Simulation summary

Compound; Space group; Functional; Calculated band gap with spin-orbit coupling [eV]
IrPtAl2; Cmmm; r²SCAN; 0.00